{"compound": "orthorhombic AuLaBaS₃", "space_group": "Pnma", "method": "r2SCAN+rVV10", "mean Bader atomic volume of barium [Å^3]": 26.3, "mean Bader atomic volume of lanthanum [Å^3]": 20.3, "mean Bader atomic volume of gold [Å^3]": 22.7, "mean Bader atomic volume of sulfur [Å^3]": 28.1}
{"compound": "monoclinic CuNaTeSe₃", "space_group": "P2₁/m", "method": "r2SCAN+rVV10", "mean Bader atomic volume of sodium [Å^3]": 9.9, "mean Bader atomic volume of copper [Å^3]": 13.8, "mean Bader atomic volume of tellurium [Å^3]": 21.9, "mean Bader atomic volume of selenium [Å^3]": 32.4}
{"compound": "tetragonal Ru₂FeTa", "space_group": "P4/mmm", "method": "r²SCAN", "mean Bader atomic volume of tantalum [Å^3]": 12.7, "mean Bader atomic volume of iron [Å^3]": 11.0, "mean Bader atomic volume of ruthenium [Å^3]": 17.3}
{"compound": "monoclinic Bi₂Ga₃In₈", "space_group": "C2/m", "method": "r²SCAN", "mean Bader atomic volume of indium [Å^3]": 26.1, "mean Bader atomic volume of gallium [Å^3]": 21.6, "mean Bader atomic volume of bismuth [Å^3]": 34.2}
{"compound": "orthorhombic ZnRh₅Y₆", "space_group": "Immm", "method": "r²SCAN", "mean Bader atomic volume of yttrium [Å^3]": 15.0, "mean Bader atomic volume of rhodium [Å^3]": 26.4, "mean Bader atomic volume of zinc [Å^3]": 22.1}
{"compound": "monoclinic In₅Zn₂Sc₄", "space_group": "P2/m", "method": "r²SCAN", "mean Bader atomic volume of scandium [Å^3]": 12.8, "mean Bader atomic volume of zinc [Å^3]": 21.1, "mean Bader atomic volume of indium [Å^3]": 28.3}
{"compound": "monoclinic FeNbTi₃", "space_group": "C2/m", "method": "r²SCAN", "mean Bader atomic volume of titanium [Å^3]": 13.7, "mean Bader atomic volume of niobium [Å^3]": 21.7, "mean Bader atomic volume of iron [Å^3]": 17.2}
{"compound": "orthorhombic Zr₃Hf₆O", "space_group": "Cmc2₁", "method": "r²SCAN", "mean Bader atomic volume of hafnium [Å^3]": 23.1, "mean Bader atomic volume of zirconium [Å^3]": 19.4, "mean Bader atomic volume of oxygen [Å^3]": 10.1}